Computed values

With SevenNet-0 (machine-learned potential), we obtain for In2GaAlSe6 (R3) a C11 of 75.33 GPa, a C12 of 73.11 GPa, a C13 of 38.36 GPa, a C33 of 68.53 GPa and a C44 of -2.86 GPa.
Calculations on AlInO3 (#140) (with the lattice vectors of LaAlO3) with HSE06@PBE yield a calculated E_g^dir of 1.430 eV.
With Stillinger-Weber (force field), we obtain for a 2D sheet of ordered MoSe0.5S1.5 (both in-plane lattice constants changed by +0.8%) (remark: without LO-TO splitting) a highest optical phonon frequency at Γ of 498 cm-1.
With PBE+U, we obtain for GeCO4 (#216) a m_e* of 0.53 m0.
Calculations on MnMgF4 (#65) with GGA-PBE yield a magnetic moment per atom of 0.8 μB per atom.
Calculations on rock-salt HgS (#225) with DFT-LDA yield a formation energy of -0.4 eV per atom. In experiments on HgS (phase not stated), the formation enthalpy is -13.9 kcal/mol, or -0.301 eV/atom (298 K).
Calculations on ZrHfCN (#8) (-1.6% uniaxial deformation along [100]) with DFT-LDA yield a calculated bandgap energy of 0.0 eV.
Calculations on HfLi2F6 (#162) with HSE06@PBE yield a calculated bandgap energy of 10.2 eV.
With MACE-MPA-0 (machine-learned potential), we obtain for CdMgZn2Te4 (Pmm2) (+4.5% uniaxial strain along [010], other dimensions held) a ΔE vs. the undeformed cell of 12.06 meV atom⁻¹ and a uniaxial stress σ (positive in tension) of 2.509 GPa.
Calculations on RuMoRbAs2 (#119) (+0.8% uniaxial deformation along [110]) with GGA-PBE yield a N(E) within ~0.2 eV of E_F of 0.610 states/eV per atom, a ΔE vs. the undeformed cell of 0.150 meV atom⁻¹ and a uniaxial stress σ (positive in tension) of 0.435 GPa.
With DFT-LDA, we obtain for ordered AgGa0.5Al0.5O2 (#164) a calculated E_g^dir of 2.340 eV.
Calculations on Ir3In (Pm-3m) with MACE-MPA-0 (machine-learned potential) (remark: without LO-TO splitting) yield a highest optical phonon frequency at Γ of 175 cm-1.